At the strained cells' levels (r²SCAN, without spin-orbit coupling) level, ZnSnO2 (C2/m) shows a hole deformation potential of 3.2 eV.

According to strained cells' levels (r²SCAN, without spin-orbit coupling), SnTe (R3m) (temperature: 300, bands: hse06, carriers: holes, doping: 19) has a hole deformation potential of 4.5 eV.

At the strained cells' levels (r²SCAN, without spin-orbit coupling) level, CuTeSeBr (P2₁/c, No. 14) (temperature: 600, bands: hse06, carriers: holes, doping: 19) shows a hole deformation potential of 1.3 eV.

At the strained cells' levels (r²SCAN, without spin-orbit coupling) level, ScSbTe₃ (C2/c, No. 15) (temperature: 600, bands: hse06, carriers: holes, doping: 19) shows a hole deformation potential of 1.6 eV.

According to strained cells' levels (r²SCAN, without spin-orbit coupling), Ba3BiN (P63/mmc) has a hole deformation potential of 1.6 eV.

According to strained cells' levels (r²SCAN, without spin-orbit coupling), PbTe (P63/mmc) (temperature: 300, bands: hse06, carriers: holes, doping: 19) has a hole deformation potential of 3.8 eV.

At the strained cells' levels (r²SCAN, without spin-orbit coupling) level, CsPbSb (P3m1, No. 156) (temperature: 600, bands: hse06, carriers: holes, doping: 19) shows a hole deformation potential of 0.3 eV.

At the strained cells' levels (r²SCAN, without spin-orbit coupling) level, BaCu₂O₂ (I4₁/amd, No. 141) (temperature: 300, bands: hse06, carriers: holes, doping: 19) shows a hole deformation potential of 1.4 eV.

At the strained cells' levels (r²SCAN, without spin-orbit coupling) level, TlRh5S8 (P-1) (temperature: 600, bands: hse06, carriers: holes, doping: 19) shows a hole deformation potential of 1.2 eV.

According to strained cells' levels (r²SCAN, without spin-orbit coupling), ScAlCO (R3̄m, No. 166) (temperature: 300, bands: hse06, carriers: holes, doping: 19) has a hole deformation potential of 4.9 eV.

According to strained cells' levels (r²SCAN, without spin-orbit coupling), ZrI₂ (Pmn2₁, No. 31) (temperature: 900, bands: hse06, carriers: holes, doping: 19) has a hole deformation potential of 1.7 eV.

According to strained cells' levels (r²SCAN, without spin-orbit coupling), antiperovskite Mg₃BiN (temperature: 600, bands: hse06, carriers: holes, doping: 19) has a hole deformation potential of 2.0 eV.

According to strained cells' levels (r²SCAN, without spin-orbit coupling), La₃Au₃Bi₂Sb₂ (I2₁3, No. 199) (temperature: 900, bands: hse06, carriers: holes, doping: 19) has a hole deformation potential of 0.8 eV.

At the strained cells' levels (r²SCAN, without spin-orbit coupling) level, Ga₂Se₃ (C2/m, No. 12) (temperature: 900, bands: hse06, carriers: holes, doping: 19) shows a hole deformation potential of 1.4 eV.

According to strained cells' levels (r²SCAN, without spin-orbit coupling), Cu2ZnTiTe4 (P-42m) (temperature: 900, bands: hse06, carriers: holes, doping: 19) has a hole deformation potential of 1.3 eV.

At the strained cells' levels (r²SCAN, without spin-orbit coupling) level, Tl₄SrTe₃ (I4/mcm, No. 140) (temperature: 600, bands: hse06, carriers: holes, doping: 19) shows a hole deformation potential of 2.7 eV.